Computed values

a (101̄0)-oriented 2H-CuScO₂ surface was studied in DFT (r2SCAN), where its IP equals 4.91 eV. Within r2SCAN+rVV10, the (20-1) surface of Hf2CI2 (space group P21/m) is found to have a workfunction of 3.97 eV. Within r2SCAN+U, Mn₂FeSbO₆ (space group P2₁/c) is found to have a formation energy from the elements of -1.83 eV per atom. K₂BaO₂ (space group P3̄m1) was studied in r2SCAN+rVV10, where its volume per atom equals 20.8 Å^3/atom. Within DFT (r2SCAN), Sc₅SiS₄ (space group I4/m) is found to have a magnetization M of 0.00 μB/atom. Within hybrid DFT (HSE06), Ga₅IrSi₃O₁₅ (space group P2₁/m) is found to have a HSE06 Fermi surface complexity factor for electrons of 1, a smallest principal electron effective mass (HSE06) of 0.35 mₑ, a HSE06 conduction-band effective mass in the heavy-mass direction of 0.46 mₑ, a HSE06 minimum direct CB1–CB2 splitting near the CBM of 0.86 eV, an assured electron complexity factor (HSE06) of 1 and an assured electron DOS mass m_de calculated with the HSE06 hybrid functional of 0.40 mₑ. TlIn₆Al₈IrO₂₄ (space group P3̄m1) was studied in r2SCANh, where its volumetric mass density equals 6.51 g/cm3. Within DFT (r2SCAN), a (010)-oriented Ir₅Ge₃ surface (space group Pbam) is found to have a surface energy of 1.56 J m⁻². Within DFT (r2SCAN), MgVOsIr (space group P4mm) (remark: the magnetic order is undecided) is found to have a largest local moment of 0.42 Bohr magnetons, a volume magnetization μ_0M of 0.00 T, an unsigned degree of spin polarisation at E_F of 0.00 % and a FM stabilisation energy against the most favourable competing order of 0.0 meV per magnetic atom. Li₂MgZn₅In₁₀Te₄Se₁₈ (space group C2) was studied in hybrid DFT (HSE06), where its theoretical band-gap energy equals 1.81 eV. K₂MgP₂S₆ (space group P2₁/c) was studied in r2SCAN+rVV10, where its formation energy from the elements equals -1.02 eV per atom. CsGaTe₂ (space group I4/mcm) was studied in r2SCAN+rVV10, where its weighted surface energy γ̄ (Wulff shape) equals 0.28 J m⁻², its dominant facet family's share of the equilibrium crystal shape (ECS) area equals 43 %, its flatness of the Wulff construction equals 1, its Wulff shape elongation equals 1.22, its Wulff crystal sphericity equals 0.95 and its formation energy at a particle size of 5 nm equals -0.782 eV per atom. Within DFT (r2SCAN), Sc₅Ti₂B₈C₂H₂ (space group R3̄m) is found to have a formation energy from the elements of -0.88 eV per atom. Within DFT (r2SCAN), CsHf₃N₄ (space group P6₃/mmc) is found to have a volumetric mass density of 10.50 g/cm3, a ΔE vs. competing phases of 87 meV per atom, a cohesive energy of the solid of 6.42 eV per atom and a N(E_F) of 0.18 per eV per atom. Within DFT (r2SCAN), AlV₂O₄ (space group Pmma) (remark: the magnetic order is undecided) is found to have a magnetization M of 0.00 μB/atom. Within hybrid DFT (HSE06), Cu₂PtSiSe₄ (space group I4̄2m) is found to have a formation energy from the elements of -0.28 eV per atom. Within r2SCAN+rVV10, CaHf₃N₄ (space group Pm3̄m) is found to have a magnetization M of 0.00 μB/atom. CuAg₁₄Sn (space group Pmmm) was studied in DFT (r2SCAN), where its volume per atom equals 17.4 Å^3/atom. InRe₇Te₈Se₈Cl₃₂ (space group P1) was studied in HSE06+D3, where its volume per atom equals 27.3 Å^3/atom. Within DFT (r2SCAN), Rb₅Ca₂Y₂TaO₁₀ (space group C2/m) is found to have a volumetric mass density of 5.18 g/cm3, a ΔE vs. competing phases of 33 meV per atom and a cohesive energy of the solid of 5.37 eV per atom. Within HSEsol, In₁₆Ga₁₅Si₂P₃₁ (space group Pm) is found to have a theoretical electronic band gap E_g with SOC included of 0.54 eV, a volumetric mass density of 4.52 g/cm3 and a ΔE vs. competing phases of 50 meV per atom. Within OFR2, full-Heusler Fe₂MnSi is found to have a largest local moment of 2.43 Bohr magnetons, a volume magnetization μ_0M of 0.00 T, an unsigned degree of spin polarisation at E_F of 0.00 % and a FM stabilisation energy against the most favourable competing order of -17 meV per magnetic atom. In the lab, it shows a saturation moment per atom of 0.6 μB (L2_1, 5 K, bulk, prepared at 900 C). a (101)-oriented LaCuZn surface (space group Pnma) was studied in DFT (r2SCAN) (remark: on (101), next to Cu, La and Zn), where its energy barrier for N₂ dissociation from the molecularly adsorbed state (r²SCAN) equals 0.59 eV, its transition-state energy E_TS for dissociative adsorption of N₂ (r²SCAN) equals -0.40 eV and its energy of dissociatively adsorbed N₂ with adjacent fragments, using the r²SCAN functional equals -2.55 eV. CaLaAlO₄ (space group I4mm) was studied in HSEsol, where its theoretical minimum direct band gap equals 4.89 eV, its volumetric mass density equals 5.45 g/cm3 and its ΔE vs. competing phases equals 31 meV per atom.